Calculated properties

| Compound | Symmetry | Method | Remark | Magnetization M [μB/atom] |
|---|---|---|---|---|
| Pb3Cr2P4O16 | P2_1/c | r2SCAN+U | - | 0.00 |
| SnLiNaS2 | P4/nmm | HSEsol | - | 0.00 |
| RuCu3La4O12 | P-1 | DFT-r2SCAN | - | 0.15 |
| Fe2PbBaO5 | Imma | DFT-r2SCAN | - | 0.00 |
| AgCrF5 | C2/c | r2SCAN+U | the magnetic order is undecided | 0.29 |
| FeMn2Mo2B2 | Pmmn | DFT-r2SCAN | - | 0.00 |
| FeCl3 | Imm2 | r2SCAN+U | - | 0.00 |
| AuCu3-type Ga3Sc | - | DFT-PBE | - | 0.00 |
| cubic Rh2CuO4 | - | DFT-PBE | - | 0.14 |
| Bi3CdMg3Cs | Pmm2 | r2SCAN+rVV10 | - | 0.00 |
| CoSc2Sb4 | P-4m2 | DFT-PBE | - | 0.04 |
| Y4As2Te3 | P-3m1 | r2SCAN+rVV10 | - | 0.00 |
| KLiBe2H6 | C2 | DFT-r2SCAN | - | 0.00 |
| TiO2 | I4_132 | DFT-PBE | - | 0.00 |
| CuCsCl3 | P6_122 | r2SCAN+rVV10 | the magnetic order is undecided | 0.20 |
| SnIrHfLi | F-43m | DFT-PBE | - | 0.00 |
| NiWTa2Se | P4/nmm | r2SCAN+rVV10 | - | 0.00 |
| IrRhB2 | P-6m2 | DFT-r2SCAN | - | 0.00 |
| Ni2ZrLiH5 | P4/mmm | DFT-PBEsol | - | 0.00 |
| Si2BON3 | P2_1/m | DFT-r2SCAN | - | 0.00 |
| CdRbSb | P-6m2 | r2SCAN+rVV10 | - | 0.00 |
| NiGdSi2 | Cmcm | DFT-r2SCAN | - | 0.00 |
| CuNa2Cl4 | C2/m | DFT-r2SCAN | - | 0.00 |
| BaBeCoO4 | P63 | r2SCAN+U | - | 0.00 |